Calculated properties

RPBE at r²SCAN's lattice predicts that an O substitutional on C next to a N substitutional on C (O(C)–N(C)) in 4H-silicon carbide (polytype 4H, defect charge +1, local symmetry C1) has a ⟨d(O–Si)⟩ over 3 Si neighbors of the defect O of 1.814 angstrom and a ⟨d(N–Si)⟩ over 3 Si neighbors of the defect N of 1.825 angstrom.